Computed values

Task: estimate the MACE-MPA-0 (machine-learned potential) result for SrCaGaNbO6 (I-4).
Answer: lowest zone-center optical phonon frequency (negative if imaginary) -98.44 1/cm

Task: estimate the LDA result for InGa3Se3S (P3m1) (+1.6% biaxial strain in the (0001) plane).
Answer: average volume per atom 24.4 Å^3/atom

Q: What does PET-OMat-S (machine-learned potential) give for GeSi6C (Pm) (+3% biaxial strain in the (010) plane)?
A: The strain energy is 20.71 meV/atom and the half-trace of the in-plane stress tensor (compression negative) is 5.914 GPa.

Task: estimate the PBEsol result for nickel monogermanide (Pm-3m).
Answer: B_0 155 GPa